First-principles data

With r²SCAN, we obtain for MgAlB4 (space group Pbam) a wavelength of the reflectance dip of 410 nm and a reflectance at the dip of 23 %.
With r²SCAN, we obtain for cubic Ta4Pt2C (space group No. 227) a wavelength of the reflectance dip of 410 nm and a reflectance at the dip of 43 %.